Relaxed structures from a DFT study of these cases:
- a 2-atom Mg cluster on bare rutile TiO2(110)
- a single Mg adatom on bare rutile TiO2(110)
- a 3-atom Mg cluster on bare rutile TiO2(110)
- a 4-atom Mg cluster on bare rutile TiO2(110)
- a 5-atom Mg cluster on bare rutile TiO2(110)
- a 6-atom Mg cluster on bare rutile TiO2(110)

They can include metastable forms and reference structures, such as a clean host or a free molecule. Learned potentials proposed many of the starting structures, and made any amorphous part.

A slab (H12MgO78Ti36), relaxed in r2SCAN+rVV10 with the first 54 atoms held:
127
Lattice="10.9719 0 0 3.3121 10.4601 0 0 0 28.6" pbc="T T F"
H 0.693 0.504 2
H 3.074 2.247 2
H 5.455 3.991 2
H 7.836 5.734 2
H 10.216 7.477 2
H 12.597 9.221 2
H 6.2 1.511 2.433
O 2.484 1.582 2.391
O 4.865 3.325 2.391
H 8.581 3.255 2.433
H 10.962 4.998 2.433
O 7.245 5.068 2.391
H 2.371 6.741 2.433
O 9.626 6.812 2.391
H 4.751 8.485 2.433
O 12.007 8.555 2.391
H 7.132 10.228 2.433
O 3.415 10.298 2.391
O 6.676 0.872 3.001
O 9.057 2.615 3.001
O 11.438 4.358 3.001
O 2.846 6.102 3.001
O 5.227 7.845 3.001
O 7.608 9.588 3.001
Ti 0 0 4.27
Ti 5.486 0 4.27
O 9.032 0.152 4.27
O 4.321 1.591 4.27
Ti 2.381 1.743 4.27
Ti 7.867 1.743 4.27
O 11.413 1.895 4.27
O 6.701 3.335 4.27
Ti 4.761 3.487 4.27
Ti 10.247 3.487 4.27
O 2.821 3.639 4.27
O 9.082 5.078 4.27
Ti 1.656 5.23 4.27
Ti 7.142 5.23 4.27
O 5.202 5.382 4.27
O 11.463 6.822 4.27
Ti 4.037 6.973 4.27
Ti 9.523 6.973 4.27
O 7.583 7.125 4.27
O 2.871 8.565 4.27
Ti 6.417 8.717 4.27
Ti 11.903 8.717 4.27
O 9.964 8.869 4.27
O 5.252 10.308 4.27
O 6.676 0.872 5.538
O 9.057 2.615 5.538
O 11.438 4.358 5.538
O 2.846 6.102 5.538
O 5.227 7.845 5.538
O 7.608 9.588 5.538
O 2.418 1.712 6.313
O 4.788 3.456 6.312
O 7.171 5.205 6.309
O 9.551 6.949 6.31
O 11.938 8.694 6.312
O 3.344 10.425 6.312
O 8.651 0.696 7.538
Ti 1.219 0.847 7.462
O 11.024 2.435 7.52
Ti 3.601 2.591 7.473
Ti 9.071 2.566 7.533
O 2.428 4.172 7.539
Ti 5.969 4.345 7.462
Ti 11.477 4.343 7.532
Ti 8.364 6.074 7.466
O 7.194 7.665 7.549
Ti 10.731 7.84 7.465
Ti 13.13 9.551 7.47
O 4.75 1.018 7.608
O 7.142 2.767 7.579
O 9.509 4.507 7.595
O 4.804 5.914 7.558
O 11.88 6.238 7.578
O 3.298 7.989 7.606
O 9.585 9.415 7.557
O 5.681 9.732 7.603
Ti 6.695 0.855 7.714
Ti 2.863 6.082 7.714
Ti 5.262 7.813 7.665
Ti 7.633 9.563 7.665
O 0.008 0.022 8.866
O 2.371 1.752 8.866
O 4.776 3.473 8.863
O 7.136 5.235 8.852
O 9.532 6.991 8.852
O 11.922 8.707 8.863
O 9.107 2.539 9.537
O 11.505 4.294 9.539
O 6.746 0.849 9.583
O 2.857 6.031 9.584
O 5.272 7.763 9.567
O 7.681 9.531 9.568
Ti 2.462 1.683 10.641
Ti 4.802 3.442 10.647
Ti 10.154 3.624 10.581
Ti 7.112 5.224 10.633
Ti 9.546 7.011 10.633
Ti 11.946 8.671 10.647
Ti 3.356 10.371 10.641
O 9.075 5.098 10.882
O 5.284 10.274 10.912
O 9.116 0.072 11.039
O 4.334 1.573 10.975
O 6.73 3.348 10.975
O 2.881 3.543 11.036
O 5.238 5.299 11.009
O 11.45 6.805 10.978
Ti 4.09 6.939 11.024
O 7.651 7.042 11.039
O 2.894 8.554 10.977
Ti 6.454 8.673 11.006
O 10.041 8.816 11.012
Ti 8.82 10.403 11.025
Ti 7.894 1.686 11.071
Ti 1.708 5.193 11.072
O 0.561 1.74 11.276
O 6.719 0.851 12.128
O 9.164 2.615 12.111
O 11.414 4.263 12.112
O 2.861 6.062 12.128
O 5.253 7.813 12.104
O 7.639 9.559 12.104
Mg 10.888 2.62 12.879

A slab (H12MgO78Ti36, net moment 0.9 μB), relaxed in r2SCAN+rVV10 with the first 54 atoms held:
127
Lattice="10.9719 0 0 3.3121 10.4601 0 0 0 28.6" pbc="T T F"
H 0.693 0.504 2
H 3.074 2.247 2
H 5.455 3.991 2
H 7.836 5.734 2
H 10.216 7.477 2
H 12.597 9.221 2
H 6.2 1.511 2.433
O 2.484 1.582 2.391
O 4.865 3.325 2.391
H 8.581 3.255 2.433
H 10.962 4.998 2.433
O 7.245 5.068 2.391
H 2.371 6.741 2.433
O 9.626 6.812 2.391
H 4.751 8.485 2.433
O 12.007 8.555 2.391
H 7.132 10.228 2.433
O 3.415 10.298 2.391
O 6.676 0.872 3.001
O 9.057 2.615 3.001
O 11.438 4.358 3.001
O 2.846 6.102 3.001
O 5.227 7.845 3.001
O 7.608 9.588 3.001
Ti 0 0 4.27
Ti 5.486 0 4.27
O 9.032 0.152 4.27
O 4.321 1.591 4.27
Ti 2.381 1.743 4.27
Ti 7.867 1.743 4.27
O 11.413 1.895 4.27
O 6.701 3.335 4.27
Ti 4.761 3.487 4.27
Ti 10.247 3.487 4.27
O 2.821 3.639 4.27
O 9.082 5.078 4.27
Ti 1.656 5.23 4.27
Ti 7.142 5.23 4.27
O 5.202 5.382 4.27
O 11.463 6.822 4.27
Ti 4.037 6.973 4.27
Ti 9.523 6.973 4.27
O 7.583 7.125 4.27
O 2.871 8.565 4.27
Ti 6.417 8.717 4.27
Ti 11.903 8.717 4.27
O 9.964 8.869 4.27
O 5.252 10.308 4.27
O 6.676 0.872 5.538
O 9.057 2.615 5.538
O 11.438 4.358 5.538
O 2.846 6.102 5.538
O 5.227 7.845 5.538
O 7.608 9.588 5.538
O 2.409 1.722 6.307
O 4.788 3.463 6.307
O 7.177 5.21 6.31
O 9.553 6.941 6.312
O 11.94 8.688 6.312
O 3.335 10.43 6.31
O 8.641 0.683 7.539
Ti 1.203 0.869 7.462
Ti 6.713 0.861 7.532
Ti 3.593 2.602 7.469
O 2.436 4.174 7.547
Ti 5.966 4.357 7.462
Ti 8.362 6.074 7.473
O 7.204 7.665 7.54
Ti 10.736 7.83 7.463
O 9.578 9.405 7.515
Ti 7.616 9.556 7.532
Ti 13.127 9.563 7.473
O 4.744 1.024 7.59
O 11.016 2.422 7.552
O 7.116 2.756 7.576
O 9.504 4.507 7.604
O 4.829 5.926 7.552
O 11.888 6.251 7.602
O 3.298 7.997 7.605
O 5.688 9.745 7.576
Ti 9.072 2.594 7.704
Ti 11.461 4.338 7.666
Ti 2.868 6.08 7.666
Ti 5.251 7.831 7.704
O 2.371 1.749 8.847
O 4.771 3.506 8.847
O 7.161 5.218 8.86
O 9.531 6.997 8.864
O 11.891 8.724 8.864
O 3.33 10.448 8.86
O 6.734 0.811 9.53
O 7.658 9.522 9.53
O 9.065 2.547 9.579
O 11.479 4.277 9.557
O 2.921 6.045 9.558
O 5.299 7.824 9.579
Ti 5.382 0.152 10.589
Ti 2.341 1.74 10.632
Ti 4.787 3.531 10.632
Ti 7.181 5.178 10.647
Ti 9.569 6.883 10.642
Ti 11.986 8.654 10.642
Ti 3.361 10.415 10.647
O 4.308 1.62 10.88
O 11.498 6.784 10.905
O 9.087 0.052 11.038
O 11.444 1.815 11.018
O 6.687 3.317 10.981
Ti 10.297 3.453 11.022
O 2.89 3.557 11.04
O 9.107 5.069 10.977
Ti 1.698 5.184 11.005
O 5.28 5.336 11.018
Ti 4.065 6.923 11.022
O 7.672 7.05 11.038
O 2.883 8.546 10.977
O 5.284 10.324 10.981
Ti 7.925 1.701 11.061
Ti 6.451 8.657 11.061
O 10.093 8.702 11.284
O 6.648 0.773 12.102
O 9.068 2.575 12.123
O 11.464 4.327 12.098
O 2.879 6.075 12.098
O 5.272 7.83 12.123
O 7.72 9.593 12.102
Mg 9.443 9.591 12.875

A slab (H12MgO78Ti36, net moment 0.6 μB), relaxed in PBEsol with the first 54 atoms held:
127
Lattice="10.9719 0 0 3.3121 10.4601 0 0 0 28.6" pbc="T T F"
H 0.693 0.504 2
H 3.074 2.247 2
H 5.455 3.991 2
H 7.836 5.734 2
H 10.216 7.477 2
H 12.597 9.221 2
H 6.2 1.511 2.433
O 2.484 1.582 2.391
O 4.865 3.325 2.391
H 8.581 3.255 2.433
H 10.962 4.998 2.433
O 7.245 5.068 2.391
H 2.371 6.741 2.433
O 9.626 6.812 2.391
H 4.751 8.485 2.433
O 12.007 8.555 2.391
H 7.132 10.228 2.433
O 3.415 10.298 2.391
O 6.676 0.872 3.001
O 9.057 2.615 3.001
O 11.438 4.358 3.001
O 2.846 6.102 3.001
O 5.227 7.845 3.001
O 7.608 9.588 3.001
Ti 0 0 4.27
Ti 5.486 0 4.27
O 9.032 0.152 4.27
O 4.321 1.591 4.27
Ti 2.381 1.743 4.27
Ti 7.867 1.743 4.27
O 11.413 1.895 4.27
O 6.701 3.335 4.27
Ti 4.761 3.487 4.27
Ti 10.247 3.487 4.27
O 2.821 3.639 4.27
O 9.082 5.078 4.27
Ti 1.656 5.23 4.27
Ti 7.142 5.23 4.27
O 5.202 5.382 4.27
O 11.463 6.822 4.27
Ti 4.037 6.973 4.27
Ti 9.523 6.973 4.27
O 7.583 7.125 4.27
O 2.871 8.565 4.27
Ti 6.417 8.717 4.27
Ti 11.903 8.717 4.27
O 9.964 8.869 4.27
O 5.252 10.308 4.27
O 6.676 0.872 5.538
O 9.057 2.615 5.538
O 11.438 4.358 5.538
O 2.846 6.102 5.538
O 5.227 7.845 5.538
O 7.608 9.588 5.538
O 2.407 1.725 6.312
O 4.786 3.467 6.312
O 7.177 5.213 6.315
O 9.552 6.944 6.317
O 11.938 8.691 6.317
O 3.332 10.432 6.316
O 8.638 0.684 7.546
Ti 1.201 0.87 7.462
Ti 6.713 0.862 7.529
Ti 3.595 2.6 7.471
Ti 5.967 4.359 7.462
Ti 8.364 6.074 7.477
O 7.204 7.668 7.547
Ti 10.735 7.832 7.466
O 9.577 9.407 7.523
Ti 7.614 9.556 7.529
Ti 13.126 9.562 7.478
O 4.742 1.026 7.587
O 11.015 2.424 7.558
O 7.115 2.757 7.573
O 2.435 4.176 7.554
O 9.504 4.508 7.603
O 4.829 5.929 7.558
O 11.887 6.252 7.602
O 3.298 7.998 7.604
O 5.688 9.746 7.573
Ti 9.071 2.597 7.706
Ti 11.462 4.339 7.668
Ti 2.867 6.079 7.668
Ti 5.249 7.833 7.706
O 2.374 1.746 8.851
O 4.774 3.504 8.851
O 7.163 5.216 8.863
O 9.533 6.996 8.868
O 11.892 8.723 8.868
O 3.332 10.446 8.863
O 6.726 0.826 9.531
O 7.646 9.535 9.531
O 9.057 2.554 9.578
O 11.475 4.279 9.558
O 2.92 6.05 9.558
O 5.295 7.834 9.578
Ti 5.372 0.168 10.584
Ti 2.337 1.746 10.633
Ti 4.784 3.539 10.633
Ti 7.183 5.185 10.648
Ti 9.569 6.885 10.646
Ti 11.985 8.655 10.646
Ti 3.354 10.417 10.649
O 4.301 1.63 10.899
O 11.5 6.782 10.912
O 9.088 0.057 11.034
O 11.44 1.817 11.017
O 6.684 3.326 10.99
Ti 10.296 3.457 11.021
O 2.887 3.562 11.042
O 9.103 5.073 10.993
Ti 1.696 5.189 11.004
O 5.281 5.341 11.017
Ti 4.063 6.927 11.021
O 7.668 7.052 11.034
O 2.881 8.552 10.993
O 5.277 10.33 10.991
Ti 7.92 1.708 11.057
Ti 6.447 8.664 11.057
O 10.101 8.693 11.295
O 6.648 0.777 12.094
O 9.069 2.576 12.118
O 11.466 4.325 12.096
O 2.881 6.073 12.096
O 5.272 7.83 12.119
O 7.718 9.595 12.095
Mg 9.441 9.594 12.872

A slab (H12MgO78Ti36, net moment 0.7 μB), relaxed in rev-vdW-DF2 with the first 54 atoms held:
127
Lattice="10.9719 0 0 3.3121 10.4601 0 0 0 28.6" pbc="T T F"
H 0.693 0.504 2
H 3.074 2.247 2
H 5.455 3.991 2
H 7.836 5.734 2
H 10.216 7.477 2
H 12.597 9.221 2
H 6.2 1.511 2.433
O 2.484 1.582 2.391
O 4.865 3.325 2.391
H 8.581 3.255 2.433
H 10.962 4.998 2.433
O 7.245 5.068 2.391
H 2.371 6.741 2.433
O 9.626 6.812 2.391
H 4.751 8.485 2.433
O 12.007 8.555 2.391
H 7.132 10.228 2.433
O 3.415 10.298 2.391
O 6.676 0.872 3.001
O 9.057 2.615 3.001
O 11.438 4.358 3.001
O 2.846 6.102 3.001
O 5.227 7.845 3.001
O 7.608 9.588 3.001
Ti 0 0 4.27
Ti 5.486 0 4.27
O 9.032 0.152 4.27
O 4.321 1.591 4.27
Ti 2.381 1.743 4.27
Ti 7.867 1.743 4.27
O 11.413 1.895 4.27
O 6.701 3.335 4.27
Ti 4.761 3.487 4.27
Ti 10.247 3.487 4.27
O 2.821 3.639 4.27
O 9.082 5.078 4.27
Ti 1.656 5.23 4.27
Ti 7.142 5.23 4.27
O 5.202 5.382 4.27
O 11.463 6.822 4.27
Ti 4.037 6.973 4.27
Ti 9.523 6.973 4.27
O 7.583 7.125 4.27
O 2.871 8.565 4.27
Ti 6.417 8.717 4.27
Ti 11.903 8.717 4.27
O 9.964 8.869 4.27
O 5.252 10.308 4.27
O 6.676 0.872 5.538
O 9.057 2.615 5.538
O 11.438 4.358 5.538
O 2.846 6.102 5.538
O 5.227 7.845 5.538
O 7.608 9.588 5.538
O 2.41 1.722 6.324
O 4.788 3.464 6.324
O 7.177 5.208 6.327
O 9.554 6.94 6.328
O 11.941 8.688 6.328
O 3.338 10.43 6.327
Ti 1.204 0.87 7.487
Ti 6.712 0.863 7.544
Ti 3.592 2.604 7.495
Ti 5.966 4.357 7.487
Ti 8.361 6.074 7.496
Ti 10.736 7.831 7.486
O 9.578 9.405 7.539
Ti 7.614 9.558 7.544
Ti 13.127 9.565 7.497
O 8.641 0.683 7.564
O 4.745 1.023 7.613
O 11.017 2.424 7.58
O 7.116 2.756 7.604
O 2.437 4.175 7.574
O 9.504 4.507 7.632
O 4.827 5.926 7.581
O 11.887 6.252 7.628
O 7.205 7.666 7.565
O 3.299 7.998 7.633
O 5.689 9.746 7.605
Ti 11.46 4.339 7.707
Ti 2.867 6.081 7.707
Ti 9.073 2.594 7.756
Ti 5.251 7.831 7.756
O 2.378 1.746 8.887
O 4.772 3.5 8.887
O 7.16 5.219 8.897
O 9.532 6.997 8.901
O 11.891 8.725 8.901
O 3.33 10.449 8.897
O 6.74 0.812 9.575
O 9.067 2.55 9.627
O 11.479 4.285 9.605
O 2.914 6.047 9.605
O 5.296 7.824 9.627
O 7.656 9.518 9.575
Ti 5.404 0.124 10.629
Ti 2.357 1.735 10.679
Ti 4.788 3.516 10.68
Ti 7.178 5.185 10.692
Ti 9.563 6.893 10.685
Ti 11.98 8.662 10.686
Ti 3.356 10.421 10.692
O 4.318 1.607 10.937
O 6.693 3.319 11.035
O 9.105 5.071 11.031
O 11.49 6.796 10.979
O 2.883 8.549 11.031
O 5.281 10.319 11.035
O 9.089 0.06 11.092
Ti 7.917 1.706 11.134
O 11.45 1.82 11.072
Ti 10.299 3.455 11.088
O 2.89 3.557 11.101
Ti 1.697 5.187 11.068
O 5.275 5.333 11.072
Ti 4.063 6.924 11.088
O 7.664 7.052 11.092
Ti 6.449 8.666 11.134
O 10.071 8.733 11.319
O 6.655 0.784 12.183
O 9.074 2.58 12.199
O 11.464 4.333 12.172
O 2.874 6.077 12.172
O 5.267 7.827 12.199
O 7.708 9.59 12.183
Mg 9.44 9.595 12.964

A slab (H12Mg2O78Ti36, net moment 2 μB), relaxed in r2SCAN+rVV10 with the first 54 atoms held:
128
Lattice="10.9719 0 0 3.3121 10.4601 0 0 0 28.6" pbc="T T F"
H 0.693 0.504 2
H 3.074 2.247 2
H 5.455 3.991 2
H 7.836 5.734 2
H 10.216 7.477 2
H 12.597 9.221 2
H 6.2 1.511 2.433
O 2.484 1.582 2.391
O 4.865 3.325 2.391
H 8.581 3.255 2.433
H 10.962 4.998 2.433
O 7.245 5.068 2.391
H 2.371 6.741 2.433
O 9.626 6.812 2.391
H 4.751 8.485 2.433
O 12.007 8.555 2.391
H 7.132 10.228 2.433
O 3.415 10.298 2.391
O 6.676 0.872 3.001
O 9.057 2.615 3.001
O 11.438 4.358 3.001
O 2.846 6.102 3.001
O 5.227 7.845 3.001
O 7.608 9.588 3.001
Ti 0 0 4.27
Ti 5.486 0 4.27
O 9.032 0.152 4.27
O 4.321 1.591 4.27
Ti 2.381 1.743 4.27
Ti 7.867 1.743 4.27
O 11.413 1.895 4.27
O 6.701 3.335 4.27
Ti 4.761 3.487 4.27
Ti 10.247 3.487 4.27
O 2.821 3.639 4.27
O 9.082 5.078 4.27
Ti 1.656 5.23 4.27
Ti 7.142 5.23 4.27
O 5.202 5.382 4.27
O 11.463 6.822 4.27
Ti 4.037 6.973 4.27
Ti 9.523 6.973 4.27
O 7.583 7.125 4.27
O 2.871 8.565 4.27
Ti 6.417 8.717 4.27
Ti 11.903 8.717 4.27
O 9.964 8.869 4.27
O 5.252 10.308 4.27
O 6.676 0.872 5.538
O 9.057 2.615 5.538
O 11.438 4.358 5.538
O 2.846 6.102 5.538
O 5.227 7.845 5.538
O 7.608 9.588 5.538
O 2.402 1.73 6.31
O 4.779 3.475 6.311
O 7.159 5.215 6.307
O 9.538 6.955 6.297
O 11.93 8.712 6.296
O 3.336 10.451 6.305
Ti 1.227 0.841 7.472
Ti 3.584 2.612 7.485
Ti 5.962 4.359 7.465
Ti 8.358 6.081 7.466
Ti 10.739 7.823 7.468
Ti 13.099 9.602 7.458
O 8.634 0.703 7.57
Ti 6.682 0.884 7.582
O 4.747 1.023 7.568
O 11.017 2.448 7.564
O 7.125 2.766 7.576
O 2.425 4.187 7.555
Ti 11.453 4.314 7.578
O 9.509 4.507 7.584
O 4.805 5.933 7.566
Ti 2.863 6.12 7.582
O 11.888 6.254 7.568
O 7.188 7.677 7.571
O 3.295 7.993 7.584
O 9.566 9.42 7.556
Ti 7.632 9.554 7.582
O 5.677 9.738 7.576
Ti 9.071 2.607 7.768
Ti 5.242 7.835 7.768
O 9.533 6.963 8.828
O 11.925 8.717 8.827
O 0.022 0.001 8.857
O 2.391 1.733 8.86
O 4.777 3.483 8.86
O 7.151 5.22 8.858
O 6.692 0.894 9.553
O 9.075 2.601 9.612
O 11.459 4.306 9.553
O 2.896 6.075 9.553
O 5.246 7.833 9.612
O 7.592 9.586 9.551
Ti 9.519 6.949 10.618
Ti 11.945 8.724 10.615
Ti 0.031 0 10.651
Ti 5.415 0.104 10.699
Ti 2.361 1.708 10.655
Ti 4.814 3.505 10.653
Ti 1.754 5.101 10.695
Ti 7.148 5.211 10.65
O 11.458 6.837 10.921
O 9.999 8.828 10.924
O 9.076 0.113 10.981
O 4.306 1.621 10.996
O 11.464 1.88 11.036
O 6.681 3.329 11.025
O 2.867 3.586 11.002
O 9.069 5.095 10.973
O 5.213 5.335 11.03
O 7.618 7.077 10.98
O 2.87 8.588 10.974
O 5.276 10.331 11.029
Ti 7.885 1.693 11.104
Ti 10.26 3.507 11.107
Ti 4.016 6.975 11.107
Ti 6.462 8.692 11.105
O 6.7 0.677 12.121
O 11.442 4.529 12.121
O 2.691 6.155 12.122
O 7.793 9.512 12.12
O 9.069 2.605 12.159
O 5.242 7.833 12.159
Mg 11.777 6.396 12.918
Mg 9.675 9.265 12.919

A slab (H12Mg2O78Ti36, net moment 2 μB), relaxed in r2SCAN+rVV10 with the first 54 atoms held:
128
Lattice="10.9719 0 0 3.3121 10.4601 0 0 0 28.6" pbc="T T F"
H 0.693 0.504 2
H 3.074 2.247 2
H 5.455 3.991 2
H 7.836 5.734 2
H 10.216 7.477 2
H 12.597 9.221 2
H 6.2 1.511 2.433
O 2.484 1.582 2.391
O 4.865 3.325 2.391
H 8.581 3.255 2.433
H 10.962 4.998 2.433
O 7.245 5.068 2.391
H 2.371 6.741 2.433
O 9.626 6.812 2.391
H 4.751 8.485 2.433
O 12.007 8.555 2.391
H 7.132 10.228 2.433
O 3.415 10.298 2.391
O 6.676 0.872 3.001
O 9.057 2.615 3.001
O 11.438 4.358 3.001
O 2.846 6.102 3.001
O 5.227 7.845 3.001
O 7.608 9.588 3.001
Ti 0 0 4.27
Ti 5.486 0 4.27
O 9.032 0.152 4.27
O 4.321 1.591 4.27
Ti 2.381 1.743 4.27
Ti 7.867 1.743 4.27
O 11.413 1.895 4.27
O 6.701 3.335 4.27
Ti 4.761 3.487 4.27
Ti 10.247 3.487 4.27
O 2.821 3.639 4.27
O 9.082 5.078 4.27
Ti 1.656 5.23 4.27
Ti 7.142 5.23 4.27
O 5.202 5.382 4.27
O 11.463 6.822 4.27
Ti 4.037 6.973 4.27
Ti 9.523 6.973 4.27
O 7.583 7.125 4.27
O 2.871 8.565 4.27
Ti 6.417 8.717 4.27
Ti 11.903 8.717 4.27
O 9.964 8.869 4.27
O 5.252 10.308 4.27
O 6.676 0.872 5.538
O 9.057 2.615 5.538
O 11.438 4.358 5.538
O 2.846 6.102 5.538
O 5.227 7.845 5.538
O 7.608 9.588 5.538
O 2.399 1.732 6.312
O 4.777 3.474 6.308
O 7.159 5.214 6.3
O 9.552 6.969 6.299
O 11.925 8.709 6.309
O 3.333 10.449 6.31
Ti 1.217 0.839 7.481
Ti 3.583 2.61 7.47
Ti 5.982 4.336 7.457
Ti 8.363 6.097 7.464
Ti 10.743 7.844 7.469
Ti 13.117 9.578 7.48
O 8.636 0.706 7.57
O 4.743 1.021 7.576
O 11.015 2.447 7.555
Ti 9.077 2.585 7.585
O 7.126 2.766 7.588
O 2.423 4.19 7.566
Ti 11.462 4.353 7.565
O 9.507 4.508 7.568
O 4.807 5.935 7.576
O 11.885 6.25 7.586
O 7.186 7.676 7.556
Ti 5.235 7.809 7.585
O 3.299 7.995 7.584
O 9.563 9.42 7.571
Ti 7.636 9.59 7.565
O 5.675 9.742 7.572
Ti 6.689 0.865 7.774
Ti 2.858 6.093 7.774
O 7.153 5.224 8.827
O 9.542 6.972 8.832
O 2.401 1.744 8.861
O 4.77 3.478 8.86
O 11.927 8.717 8.858
O 3.32 10.45 8.856
O 11.489 4.334 9.547
O 7.625 9.61 9.547
O 6.689 0.852 9.614
O 9.075 2.566 9.562
O 2.856 6.087 9.615
O 5.212 7.842 9.562
Ti 2.427 1.756 10.649
Ti 4.78 3.479 10.649
Ti 7.151 5.214 10.608
Ti 9.585 6.997 10.621
Ti 10.367 3.374 10.685
Ti 11.947 8.728 10.661
Ti 6.368 8.835 10.683
Ti 14.256 10.418 10.659
O 9.077 5.096 10.942
O 7.621 7.085 10.946
O 4.306 1.597 11.023
O 11.471 1.853 10.998
O 6.69 3.358 10.972
O 2.844 3.594 11.03
O 5.243 5.334 10.979
O 11.458 6.839 10.977
O 2.908 8.581 11.047
O 10.001 8.828 10.986
O 5.252 10.347 10.99
O 9.08 0.151 11.056
Ti 7.905 1.774 11.12
Ti 1.666 5.234 11.107
Ti 4.1 6.971 11.12
Ti 8.827 10.438 11.107
O 9.066 2.787 12.137
O 11.297 4.403 12.116
O 5.415 7.773 12.136
O 7.628 9.412 12.116
O 6.69 0.873 12.165
O 2.872 6.087 12.166
Mg 9.431 4.644 12.916
Mg 7.295 7.562 12.916

A slab (H12Mg2O78Ti36, net moment 0.7 μB), relaxed in r2SCAN+rVV10 with the first 54 atoms held:
128
Lattice="10.9719 0 0 3.3121 10.4601 0 0 0 28.6" pbc="T T F"
H 0.693 0.504 2
H 3.074 2.247 2
H 5.455 3.991 2
H 7.836 5.734 2
H 10.216 7.477 2
H 12.597 9.221 2
H 6.2 1.511 2.433
O 2.484 1.582 2.391
O 4.865 3.325 2.391
H 8.581 3.255 2.433
H 10.962 4.998 2.433
O 7.245 5.068 2.391
H 2.371 6.741 2.433
O 9.626 6.812 2.391
H 4.751 8.485 2.433
O 12.007 8.555 2.391
H 7.132 10.228 2.433
O 3.415 10.298 2.391
O 6.676 0.872 3.001
O 9.057 2.615 3.001
O 11.438 4.358 3.001
O 2.846 6.102 3.001
O 5.227 7.845 3.001
O 7.608 9.588 3.001
Ti 0 0 4.27
Ti 5.486 0 4.27
O 9.032 0.152 4.27
O 4.321 1.591 4.27
Ti 2.381 1.743 4.27
Ti 7.867 1.743 4.27
O 11.413 1.895 4.27
O 6.701 3.335 4.27
Ti 4.761 3.487 4.27
Ti 10.247 3.487 4.27
O 2.821 3.639 4.27
O 9.082 5.078 4.27
Ti 1.656 5.23 4.27
Ti 7.142 5.23 4.27
O 5.202 5.382 4.27
O 11.463 6.822 4.27
Ti 4.037 6.973 4.27
Ti 9.523 6.973 4.27
O 7.583 7.125 4.27
O 2.871 8.565 4.27
Ti 6.417 8.717 4.27
Ti 11.903 8.717 4.27
O 9.964 8.869 4.27
O 5.252 10.308 4.27
O 6.676 0.872 5.538
O 9.057 2.615 5.538
O 11.438 4.358 5.538
O 2.846 6.102 5.538
O 5.227 7.845 5.538
O 7.608 9.588 5.538
O 2.402 1.732 6.312
O 4.779 3.474 6.314
O 7.156 5.215 6.31
O 9.539 6.958 6.3
O 11.929 8.71 6.3
O 3.335 10.45 6.308
Ti 1.219 0.849 7.474
Ti 3.582 2.609 7.48
Ti 5.961 4.354 7.472
Ti 8.354 6.084 7.456
Ti 10.74 7.832 7.465
Ti 13.106 9.598 7.464
O 8.638 0.697 7.571
Ti 6.689 0.881 7.563
O 4.74 1.029 7.565
O 11.021 2.442 7.564
O 7.121 2.771 7.577
O 2.43 4.182 7.554
Ti 11.447 4.324 7.562
O 9.505 4.515 7.582
O 4.808 5.927 7.566
Ti 2.867 6.114 7.563
O 11.884 6.258 7.569
O 7.193 7.671 7.57
O 3.291 7.999 7.583
O 9.571 9.415 7.556
Ti 7.622 9.561 7.563
O 5.674 9.743 7.574
Ti 9.071 2.606 7.758
Ti 5.241 7.835 7.757
O 9.529 6.963 8.83
O 11.923 8.716 8.832
O 0.023 0.002 8.86
O 2.39 1.734 8.862
O 4.778 3.484 8.865
O 7.149 5.219 8.863
O 6.69 0.895 9.548
O 11.459 4.306 9.548
O 2.897 6.074 9.548
O 7.591 9.588 9.547
O 9.075 2.601 9.608
O 5.246 7.832 9.608
Ti 9.526 6.953 10.611
Ti 11.946 8.726 10.617
Ti 0.033 0.002 10.654
Ti 5.418 0.1 10.685
Ti 2.361 1.708 10.656
Ti 4.805 3.497 10.652
Ti 1.752 5.106 10.684
Ti 7.153 5.215 10.65
O 11.457 6.837 10.915
O 9.999 8.828 10.919
O 9.079 0.111 10.98
O 4.311 1.627 10.993
O 11.463 1.879 11.044
O 6.681 3.338 11.023
O 2.874 3.589 10.999
O 9.062 5.097 10.969
O 5.221 5.332 11.028
O 7.618 7.07 10.975
O 2.869 8.591 10.974
O 5.275 10.331 11.038
Ti 7.883 1.698 11.095
Ti 10.263 3.503 11.098
Ti 4.021 6.973 11.096
Ti 6.46 8.696 11.096
O 6.702 0.681 12.114
O 11.44 4.531 12.113
O 2.694 6.157 12.114
O 7.794 9.511 12.113
O 9.068 2.607 12.151
O 5.243 7.831 12.151
Mg 11.784 6.397 12.915
Mg 9.677 9.274 12.916
